Computed values

Task: estimate the r2SCAN meta-GGA result for Al1 B3 N4 (space group Imm2) (under 1.5 GPa) (remark: doubtful).
Answer: hole effective mass mh* harmonically averaged over directions 1.077 m₀

Task: estimate the GFN1-xTB (tight binding) result for Al3 As2 P1 (space group I-4m2).
Answer: average volume per atom 21.5 Å^3/atom

Q: What does DFT (PBEsol) give for PtTl4 (space group Im-3m)?
A: The formation enthalpy is 0.14 eV atom⁻¹.

Task: estimate the SCAN result for Fe1 La1 Se3 (space group Pm-3m) (at the lattice parameters of LaFeS3).
Answer: computed band gap 0.00 eV

Task: estimate the EAM (force field) result for Ni1 W1 (space group R-3m).
Answer: single-crystal elastic constant C44 42.14 GPa, Poisson's ratio from the Hill-averaged bulk and shear moduli 0.397, polycrystalline longitudinal sound velocity 3.546 km/s, transverse acoustic velocity vT in polycrystalline form 1.463 km/s and elastic Debye temperature θD 202.7 K

Q: What does MACE-MPA-0 (machine-learned potential) give for Al4 As1 N1 P2 (space group R3m)?
A: The single-crystal elastic constant C44 is 34.83 GPa.

Q: What does DFT (PBEsol) give for Al5 Cu3 Hg1 Mn3 (space group P4mm)?
A: The net spin moment is 0.55 μB per atom.

Q: What does DFT (PBEsol) give for Al1 O6 Sc1 Y2 (space group P-6m2)?
A: The low-frequency dielectric constant is 18.6.

Q: What does DFT (PBE) give for Fe1 Mn1 Ni6 (space group P4/mmm) (+1% equibiaxial strain in (001))?
A: The D(E) averaged from about 0.2 eV below to about 0.2 eV above EF is 0.718 states/eV per atom, the degree of spin polarisation around EF is -36.02 %, the largest atomic spin magnetic moment is 3.216 μ_B, the strain energy is 1.706 meV per atom and the mean biaxial stress (tension positive) is 2.377 GPa.

Task: estimate the r2SCAN meta-GGA result for L12 Fe3Pt.
Answer: largest atomic spin magnetic moment 3.050 μ_B
In the lab, it shows an ordered moment of 2.7 μB (ordered fcc, for Fe).

Task: estimate the DFT (PBE) result for Al6 Nb1 Ti1 (space group C2/m) (+1% equibiaxial strain in (100)).
Answer: computed band gap 0.00 eV

Q: What does GFN1-xTB (tight binding) give for ordered Ge0.875Si0.125 (space group P3m1)?
A: The average volume per atom is 24.0 Å^3/atom.